Computed values

wurtzite MgO [P63mc] | DFT-HSE06 | bulk modulus 123 GPa [experiment: MgO (Fm-3m): bulk modulus 162.8 GPa (298 K, isothermal)]
Se2Si [Ibam, No. 72] | r2SCAN+D3(BJ) (remark: doubtful: it relaxed to a cell whose proportions differ from the given one's by over 8%) | bulk modulus 15 GPa
BaGaNbO6Sr [R-3m, No. 166], periodic 2/2 multilayer | SevenNet-0 (machine-learned potential) | bulk modulus 148 GPa
HfSiTa [Pnma, No. 62] | PET-OMat-S (machine-learned potential) | bulk modulus 169 GPa
Ag2AlInSe4 [Pm, No. 6], periodic 1/1 multilayer | PET-OMat-S (machine-learned potential) | bulk modulus 41 GPa
IrNb2PtSi2 [P21/c, No. 14], periodic 2/2 multilayer | PET-OMat-S (machine-learned potential) | bulk modulus 228 GPa
Al3Ga3Pd4 [P2/m, No. 10], periodic 1/1 multilayer | PET-OMat-S (machine-learned potential) | bulk modulus 113 GPa
GeSiTa2Ti2 [P4mm, No. 99] | SevenNet-l3i5 (machine-learned potential) | bulk modulus 188 GPa
CuAgAl2O4 [R-3m], 1 + 1 superlattice | DFT-PBEsol | bulk modulus 177 GPa
Fe2MnPt2Ni [P4mm] | MACE-MPA-0 (machine-learned potential) (remark: not the ground state) | bulk modulus 193 GPa
Ag2Sb2SeTe [P21/c, No. 14], periodic 2/2 multilayer | PET-OMat-S (machine-learned potential) | bulk modulus 33 GPa
TiNbIr2SiGe [P-6m2], 2 + 2 superlattice | DFT-PBEsol | bulk modulus 235 GPa
BiGd4O4Sb [Pmmn, No. 59], periodic 2/2 multilayer | DFT-r2SCAN | bulk modulus 74 GPa
BaAgSb [P63/mmc] | DFT-r2SCAN | bulk modulus 44 GPa
CuAgP2N4 [P2221], 2 + 2 superlattice | PET-OMat-S+D3(BJ) (machine-learned potential) | bulk modulus 191 GPa
Nb6STe [F4132, No. 210], periodic 2/2 multilayer | PET-OMAD-S (machine-learned potential) | bulk modulus 167 GPa